Simulation summary

compound; case; theory; remark; Zn 2p XPS binding energy shift vs. the mean over Zn atoms in the defect-free film [eV]
am-InGaZnO4; "Zn atom (with a share of the trapped electrons; neighbours O at 2.03, 2.04 and 2.13 Å; nearest metal Ga at 2.56 Å; 1.8 Å from the defect) at an O vacancy (charge 0; the missing O was bonded to 1 In, 1 Ga and 1 Zn; nearest metals Ga at 1.7 Å, Zn at 1.8 Å, In at 2.4 Å, Zn at 3.2 Å and In at 3.4 Å)"; HSE06 ΔSCF on r²SCAN geometries; "not checked against measurements; a learned potential made the glass"; -0.22